{"compound": "trigonal AlNbCN(11-20)", "space_group": "P3m1, no. 156", "system": "9.7 Å film", "method": "HSE06 hybrid DFT", "work function [eV]": 3.58}